| Crystal | Space group | Case | Functional | Remark | Result |
|---|---|---|---|---|---|
| SiHCl<sub>3</sub>* → SiHCl<sub>2</sub>* + Cl* on Rh(100) | - | - | rev-vdW-DF2 | this method missed its lab check; it probably has a faster way to split; further bonds break past the saddle | activation barrier from the adsorbed reactant 0.09 eV; energy of the transition state relative to the gas-phase reactant -0.53 eV |
| reaction Al(N(CH3)2)3* → Al(N(CH3)2)2* + N(CH3)2* on Al-terminated RuAl(100) precovered with 14.9 Al per nm² | - | cell cross-section 1.61 nm^2 | r2SCAN+rVV10//rev-vdW-DF2 | the same calculation in rev-vdW-DF2 missed its lab check on clean surfaces' barriers; the surface itself rearranges; the layer is metastable | activation barrier from the adsorbed reactant 0.86 eV |
| gaseous PbC9H25NOSi2 in the saturated vapor over solid Pb2(hmds)2(OiPr)2 | - | molecular crystal, space group P-1, 1 formula unit per primitive cell | r2SCAN+rVV10//rev-vdW-DF2 | the same calculation in rev-vdW-DF2 missed its lab check on differences between like compounds; melting and decomposition are ignored | mole fraction (at the temperature where the vapor pressure is 1 Torr) 0.015 |
| rutile SnO2 | P42/mnm | Mg on Sn's site, net spin 1 μB at charge -1 and 0 μB at charge -2 | HISS | such barriers missed their lab check, and real ones can be far lower | classical capture barrier from the configuration-coordinate curves (electron capture at charge -1) 0.09 eV; Marcus capture barrier (electron capture at charge -1) 0.10 eV; Marcus capture barrier (hole capture at charge -2) 0.04 eV |
| one adsorbed Pb atom on an Ru(0001) substrate | - | - | r2SCAN+rVV10 | - | distance to the nearest Ru atom (at its lowest site) 2.81 Å; height above the clean surface's outermost atom (at its lowest site) 2.30 Å; Bader charge (at its lowest site) 0.37 e; magnitude of its Hirshfeld spin moment (at its lowest site) 0.00 μB |
| otherwise bare NiO(100) slab with adsorbed methanol | - | associative (non-dissociative) adsorption at 0.73 nm⁻² | r2SCAN+rVV10 | no Hubbard U | net Bader charge on the adsorbate 0.03 e; vacuum level shift on adsorption -0.38 eV; magnitude of the adsorbate's Hirshfeld spin moment 0.03 μB |
| monoclinic ZrO2 | P21/c | Ni on Zr's site, charge +1, spin 1/2, about C1 symmetry, nucleus: Ni with 6 O at 1.84 to 2.05 Å, part of the defect, 1.93 Å from the atom with the most spin | r2SCAN on HSE06 geometries | transition-metal guests' couplings missed their lab check; a lower, rearranged state exists; the orbital term is left out, and may be large | axial ⁶¹Ni hyperfine coupling b (A∥ = a + 2b) -1.80 MHz |
| a free-standing (101) film of 8 cation layers cut from polar orthorhombic (Pca21) HfO2 | - | polar axis c, with 1 × (O replaced by N on the positive face and O replaced by F on the negative face) per 36 Å² cell | HSE06 on r2SCAN+rVV10 geometries | not checked against measurements; the bare film is only metastable | energy change from the bare film (per pair of charges put on the faces, taking up HF and NH3 and giving off H2O, negative if favorable) -0.596 eV; change in ionisation energy from the bare film (from the bulk band edge, mean of both faces) 0.46 eV |